Computed values

CoMnPd6 (space group P4/mmm, #123)
functional: HSE06
mean density of states in a window of roughly ±0.4 eV centred on EF: 0.501 states/eV per atom
spin polarisation of the electronic states near the Fermi level: -49.31 %
largest atomic spin magnetic moment: 4.422 μB

(11-20)-oriented Cs2HgK2Sb2 surface (space group R-3m, #166), slab thickness = 9.1 Å
functional: HSE06
avg. NN distance rNN: 3.236 Å
slab thickness between the outermost nuclei: 6.905 Å
minimum distance between any two atoms: 2.663 Å